Calculated properties

* In2AsP (space group I-42d, #122): r²SCAN bulk modulus B0 63 GPa